First-principles data

With r2SCAN meta-GGA, we obtain for AgCd3 [P-6m2, hexagonal] a volume of 20.1 Å³ per atom.